Crystal; Symmetry; Method; Remark; E_mix (ref. LiBaBiCl₆ and LiBaBiI₆, both P312) [meV/atom]
LiBaBiI₃Cl₃; P1; HSE06; doubtful: it includes the strain energy of another functional's geometry; 0.918